Calculated properties

baddeleyite-type HfO2, cadmium dopant on a hafnium site (Cd_Hf), spin magnetic moments of 0 and 1 μB in charge states 0 and -1, respectively
functional: HSE06
remark: a lower electronic state was found; one charge is never the lowest (negative U); one vibration describes it poorly; from an extrapolated curve; such barriers missed their lab check, and real ones can be far lower
classical activation energy for electron capture at charge 0, from the CC diagram: 0.00 eV
Marcus activation energy for electron capture by the defect in charge state 0: 0.06 eV